First-principles data

| Compound | Space group | Theory | Result |
|---|---|---|---|
| Cu6Au2Zn3 | No. 2 | r²SCAN | field gradient Vzz (Au) -15.7 ×10²¹ V/m²; field gradient's asymmetry (Au) 0.87; quadrupole coupling size (Au) 208 MHz; highest NQR line (Au) 116 MHz |
| TaPtCu | No. 187 | r²SCAN | field gradient Vzz (Ta) -1.48 ×10²¹ V/m²; quadrupole coupling size (Ta) 114 MHz; highest NQR line (Ta) 24.4 MHz; field gradient Vzz (Pt) 6.61 ×10²¹ V/m²; field gradient's asymmetry (Pt) 0.00 |
| Ca8Pt2Au | Cm | r²SCAN | field gradient Vzz (Pt) -14.4 ×10²¹ V/m²; field gradient's asymmetry (Pt) 0.20; field gradient Vzz (Au) -9.15 ×10²¹ V/m²; field gradient's asymmetry (Au) 0.98; quadrupole coupling size (Au) 121 MHz; highest NQR line (Au) 69.5 MHz |
| Ba2PdAuIn4 | No. 38 | r²SCAN | field gradient Vzz (Au) 14.6 ×10²¹ V/m²; field gradient's asymmetry (Au) 0.43 |
| Y3RhIr2In2Ge | No. 38 | r²SCAN | field gradient Vzz (Ir) 32.9 ×10²¹ V/m²; field gradient's asymmetry (Ir) 0.37; quadrupole coupling size (Ir) 649 MHz; highest NQR line (Ir) 332 MHz |
| Pd7AuSb2 | No. 139 | r²SCAN | field gradient Vzz (Au) 1.50 ×10²¹ V/m²; field gradient's asymmetry (Au) 0.00; quadrupole coupling size (Au) 19.8 MHz; highest NQR line (Au) 9.92 MHz |
| Mg6Ir2Au | No. 164 | r²SCAN | field gradient Vzz (Ir) -2.54 ×10²¹ V/m²; field gradient's asymmetry (Ir) 0.00; quadrupole coupling size (Ir) 50.1 MHz; highest NQR line (Ir) 25.1 MHz; field gradient Vzz (Au) 2.56 ×10²¹ V/m²; field gradient's asymmetry (Au) 0.00 |
| Ca3Pd2Au2 | C2/m | r²SCAN | field gradient Vzz (Au) 24.0 ×10²¹ V/m²; field gradient's asymmetry (Au) 0.06 |
| RbHg2F8 | No. 12 | r²SCAN+rVV10 | field gradient Vzz (Hg) 12.5 ×10²¹ V/m²; field gradient's asymmetry (Hg) 0.63 |
| Ca2MgIr3 | No. 194 | r²SCAN | field gradient Vzz (Ir) -24.6 ×10²¹ V/m²; field gradient's asymmetry (Ir) 0.54; quadrupole coupling size (Ir) 486 MHz; highest NQR line (Ir) 254 MHz |
| Pd3Pt2Sb | No. 65 | r²SCAN | field gradient Vzz (Pt) -12.0 ×10²¹ V/m²; field gradient's asymmetry (Pt) 0.06 |
| Mg3PdPt2 | No. 123 | r²SCAN | field gradient Vzz (Pt) 16.9 ×10²¹ V/m²; field gradient's asymmetry (Pt) 0.00 |
| YPdAuZn | No. 160 | r²SCAN | field gradient Vzz (Au) 18.1 ×10²¹ V/m²; field gradient's asymmetry (Au) 0.00; quadrupole coupling size (Au) 239 MHz; highest NQR line (Au) 120 MHz |
| CoPt2 | No. 139 | r²SCAN | field gradient Vzz (Pt) 7.23 ×10²¹ V/m²; field gradient's asymmetry (Pt) 0.00 |
| YHgTc2O8 | No. 164 | r²SCAN+rVV10 | field gradient Vzz (Hg) -1.75 ×10²¹ V/m²; field gradient's asymmetry (Hg) 0.00; quadrupole coupling size (Hg) 16.3 MHz; highest NQR line (Hg) 8.17 MHz |
| Ni5Ir | No. 65 | r²SCAN | field gradient Vzz (Ir) -2.41 ×10²¹ V/m²; field gradient's asymmetry (Ir) 0.54; quadrupole coupling size (Ir) 47.5 MHz; highest NQR line (Ir) 24.9 MHz |